crystal & space group & system & theory & remark & A(¹¹⁹Sn) principal value (smallest in magnitude) [MHz] & principal ¹¹⁹Sn hyperfine coupling constant of intermediate magnitude [MHz] & principal ¹¹⁹Sn hyperfine coupling constant of largest magnitude [MHz] \\
\hline
rutile SnO2 & P42/mnm & C on O's site, charge -1, spin 1/2, about C2v symmetry, nucleus: Sn with 6 O at 1.99 to 2.08 Å, 4.72 Å from the atom with the most spin & hybrid DFT (HSE06) & the isotropic part lacks core polarization & 37.9 & 38.2 & 40.3 \\